DFT results

We ran DD-PBE0 + transition-state theory with r2SCAN prefactors on one Cl atom replacing one O atom in amorphous In-Ga-Zn oxide (In:Ga:Zn atomic ratio 2:1:2) (mean over sites) (remark: a learned potential made the glass; not checked against measurements; a lower hop is often missed; one hop doesn't show how mobile it is) and found that its log10(rate/s⁻¹) of the lowest-barrier Cl hop to a new site, q = +1, T = 100 °C is -6.1, its log10(rate/s⁻¹) of the lowest-barrier Cl hop to a new site, q = +1, T = 250 °C is -0.8 and its log10(rate/s⁻¹) of the lowest-barrier Cl hop to a new site, q = +1, T = 400 °C is 2.1. When interstitial F in amorphous Ga-Zn-O with an Ga/Zn atomic ratio of 1/5 (mean over sites) is calculated with HSE06 (relaxed in HSE06) + transition-state theory with r2SCAN prefactors (remark: a learned potential made the glass; not checked against measurements; a lower hop is often missed; one hop doesn't show how mobile it is), the log10(rate/s⁻¹) of the lowest-barrier F hop to a new site, q = -1, T = 100 °C is 1.7, the log10(rate/s⁻¹) of the lowest-barrier F hop to a new site, q = -1, T = 250 °C is 4.8 and the log10(rate/s⁻¹) of the lowest-barrier F hop to a new site, q = -1, T = 400 °C is 6.5. When the V_O+H complex in a-InGaO with In:Ga = 1:1 (mean over sites) is calculated with r2SCAN + transition-state theory (remark: a learned potential made the glass; not checked against measurements; in r2SCAN it would probably ionise first at some sites; leaves out hops that are too fast for the theory, which lowers the mean), the log₁₀ Γ (Γ in s⁻¹), minimum-barrier H hop between metal sites, charge +1, T = 400 °C is 1.7. We ran HSE06 + transition-state theory with r2SCAN prefactors on H_O (one H on an O site) in amorphous In-Ga-Zn oxide with In:Ga:Zn = 4:1:1 (mean over sites) (remark: a learned potential made the glass; not checked against measurements; in r2SCAN it would probably ionise first at some sites) and found that its log10 of the rate in Hz at 100 °C for the lowest-barrier hop that takes H off a metal and into a hydroxyl, charge +1 is -1.7.